Computed values

Q: What does B3LYP-D4/C-PCM with no outer waters give for [Au(C3H4N2)2(H2O)2]³⁺(aq) (square planar, singlet, ligand bound by 2 ring N, protonated at ring N ×2; ligand, in any protonation state: pyrazole)?
A: The max. harmonic vib. freq. is 3709 1/cm.

Task: estimate the B3LYP-D4/C-PCM with no outer waters result for aqueous-phase [Rh(NH3)(OH)(H2O)4]2+ (octahedral coordination, spin singlet).
Answer: max. harmonic vib. freq. 3795 1/cm

Q: What does B3LYP-D4/C-PCM with no outer waters give for [V(NH2OH)(H2O)5]³⁺(aq) (octahedral, triplet, ligand bound by 1 O on N, protonated at amine N; ligand, in any protonation state: hydroxylamine)?
A: The max. harmonic vib. freq. is 3810 1/cm.

Task: estimate the B3LYP-D4/C-PCM with no outer waters result for [Ta(C6H5O3)(OH)4]⁰(aq) (distorted octahedral, singlet, ligand bound by 1 carbonyl O and 1 phenolic O; ligand, in any protonation state: maltolate).
Answer: max. harmonic vib. freq. 3831 1/cm